DFT results

Al3AgCa3Ge2 (P-62m, no. 189)
functional: r2SCAN
ΔH_f: -0.55 eV atom⁻¹

AgBaGe (P63/mmc, no. 194)
functional: r2SCAN
ΔH_f: -0.45 eV atom⁻¹

ZrSc4N5 (I4/mmm, no. 139)
functional: r2SCAN
ΔH_f: -2.16 eV atom⁻¹

MgIn2Te4 (I-4)
functional: r²SCAN+rVV10
ΔH_f: -0.61 eV atom⁻¹

trimanganese carbide (Mn3C) (Pnma, no. 62)
functional: r2SCAN
ΔH_f: 0.02 eV atom⁻¹
experiment: formation enthalpy = -3.6 kcal/mol (298 K)

AlAgLi2 (F-43m, no. 216)
functional: r2SCAN
ΔH_f: -0.23 eV atom⁻¹

hexagonal gadolinium indate
functional: r2SCAN
ΔH_f: -2.80 eV atom⁻¹

α-gallium orthophosphate (P3121, no. 152)
functional: r2SCAN
ΔH_f: -2.31 eV atom⁻¹
experiment: formation enthalpy = -1413 kJ/mol (trigonal)

Sc4SbTe3 (P63/mmc)
functional: r2SCAN
ΔH_f: -1.31 eV atom⁻¹

RhMn2Ti3 (P4/mmm, no. 123)
functional: r2SCAN
ΔH_f: -0.42 eV atom⁻¹

Al10MgO16 (R3m, no. 160)
functional: r2SCAN
ΔH_f: -3.27 eV atom⁻¹

SnPtO4 (Cmmm, no. 65)
functional: HSE06
ΔH_f: -1.07 eV atom⁻¹

V3MoO6 (R3)
functional: HSE06
ΔH_f: -2.48 eV atom⁻¹

Rh6ScGeP3 (P-6, no. 174)
functional: r2SCAN
ΔH_f: -0.91 eV atom⁻¹

SrGa2As2O7 (R32)
functional: HSE06
ΔH_f: -1.91 eV atom⁻¹

BaAu2GeSe4 (I222)
functional: r²SCAN+rVV10
ΔH_f: -0.77 eV atom⁻¹

Li3SbO4 (P2/c)
functional: r²SCAN+rVV10
ΔH_f: -2.07 eV atom⁻¹

HgBiO3 (R3, no. 146)
functional: r2SCAN
ΔH_f: -0.74 eV atom⁻¹

In3GeO6 (R-3, no. 148)
functional: r2SCAN
ΔH_f: -1.67 eV atom⁻¹

In2Ba4Te2Se5 (Imm2, no. 44)
functional: r2SCAN
ΔH_f: -1.65 eV atom⁻¹

Mg3Fe3P4O16 (P1, no. 1)
functional: r²SCANh
ΔH_f: -2.50 eV atom⁻¹

Cu2TlTe2 (I4/mmm, no. 139)
functional: r²SCAN+rVV10
ΔH_f: -0.18 eV atom⁻¹
experiment: formation enthalpy = -92 kJ/mol (298 K, EMF)

MoSc (Pm-3m, no. 221)
functional: r2SCAN
ΔH_f: 0.43 eV atom⁻¹

nevskite (bismuth monoselenide) (P-3m1, no. 164)
functional: r²SCAN+rVV10
ΔH_f: -0.36 eV atom⁻¹
experiment: formation enthalpy = -48.1 kJ/mol (298.15 K, direct synthesis calorimetry)

BeP2 (C2/c)
functional: r2SCAN
ΔH_f: -0.40 eV atom⁻¹

W7Ta (P4/mmm, no. 123)
functional: optB86b-vdW
ΔH_f: -0.05 eV atom⁻¹

Al2Ni3Ti (P-3m1, no. 164)
functional: r2SCAN
ΔH_f: -0.64 eV atom⁻¹

CuBi5S8 (C2, no. 5)
functional: r²SCAN+rVV10
ΔH_f: -0.42 eV atom⁻¹

PtSi3P2 (P1)
functional: r²SCAN+rVV10
ΔH_f: -0.46 eV atom⁻¹

SrKP (Pnma, no. 62)
functional: r2SCAN
ΔH_f: -0.92 eV atom⁻¹

TaZrC2 (R-3m, no. 166)
functional: r2SCAN
ΔH_f: -0.90 eV atom⁻¹

NaTa3O8 (P21/c)
functional: HSE06
ΔH_f: -2.86 eV atom⁻¹